Calculated properties

With r2SCAN+rVV10, we obtain for the reaction SiHCl(g) + H* → SiH2Cl* (insertion in a surface bond) at a surface C atom on H-covered 4H-SiC(000-1) (0.98 nm² cell) a r(Si-C), bond formed, in the product geometry of 1.85 angstrom and a r(Si-H), bond formed, in the product geometry of 1.48 angstrom.